r2SCAN gives a P atom occupying an O lattice site (P_O) in alpha-aluminium oxide (space group R-3c) (neutral charge state with 1 unpaired electron) a P off-site displacement Δr of 0.18 Å.

rev-vdW-DF2 predicts that the H-transfer step from adsorbed COH to the Rh(211) surface, COH* → CO* + H* (remark: not checked against measurements) has an energy of reaction with all species adsorbed separately of -0.88 eV.

r2SCAN+rVV10//rev-vdW-DF2 predicts that adsorbed Br atom on HfN(100) with mixed Hf–N termination (remark: the same calculation in rev-vdW-DF2 missed its lab check on binding energies; the program warned about an electronic state) has a harmonic Gibbs free energy of adsorption at 10 Pa and 200 °C of -3.64 eV, a harmonic Gibbs free energy of adsorption at 10 Pa and 300 °C of -3.44 eV and a harmonic Gibbs free energy of adsorption at 10 Pa and 400 °C of -3.24 eV.

RPBE on rescaled r2SCAN geometries predicts that the H-O pair (interstitial H and interstitial O) in CuAl2 (space group I4/mcm) (θ phase structure, 96-site supercell, 4.39 Å apart, sharing no host neighbours, H beside 2 Al, O beside 4 Al) (remark: not checked against measurements) has a binding energy E_b (positive values indicate an attractive interaction) of 0.029 eV.